DFT results

compound; case; functional; remark; result
interstitial C atom at the Σ5 (310)[001] symmetric tilt boundary of fluorite-structured NiSi2; solute concentration at the boundary of 1 atom/0.92 nm²; r²SCAN; not checked against measurements; lowest segregation energy relative to an interstitial site in bulk NiSi2 (negative = favored) -2.35 eV
O_i at the NiSi2(111)/3C-SiC(111) CSL interface (both surfaces Si-terminated); lowest-energy interstitial site, 1 solute per 1.13 nm², 9:13 surface-cell coincidence, twist 13.9°, SiC strain 2.9% and 2.9%; r²SCAN; "not checked against measurements; an idealized interface, with no sites tried inside the SiC"; segregation energy from the NiSi2 lattice interior, interstitial reference site (negative = stable segregation) -2.30 eV
interstitial H at the coincidence interface of Si-terminated NiSi2(111) with Ti-terminated TiN(111); area per solute 0.88 nm², supercell with 7:12 surface cells, rotation angle 10.9°, in-plane strains in TiN of -2.8% and -2.8%; PBEsol; "not checked against measurements; an idealized interface, with no sites tried inside the TiN"; lowest segregation energy relative to an interstitial site in bulk NiSi2 (negative = favored) -1.74 eV
interstitial N at the Si-terminated NiSi2(111) ∥ Ta-terminated WC-prototype TaN(0001) coincidence interface; area per solute 0.88 nm², supercell with 7:12 surface cells, rotation angle 10.9°, in-plane strains in TaN of -1% and -1%; r²SCAN; "not checked against measurements; an idealized interface, with no sites tried inside the TaN"; lowest segregation energy relative to an interstitial site in bulk NiSi2 (negative = favored) -2.32 eV
interstitial N at the metastable form of the coincidence interface of Si-terminated NiSi2(111) with O-terminated α-quartz SiO2(0001); area per solute 0.88 nm², supercell with 7:4 surface cells, rotation angle 19.1°, in-plane strains in SiO2 of 2.4% and 2.4%; PBEsol; "not checked against measurements; an idealized interface, with no sites tried inside the SiO2; the partner has distorted; the clean interface may be only metastable"; lowest segregation energy relative to an interstitial site in bulk NiSi2 (negative = favored) -2.66 eV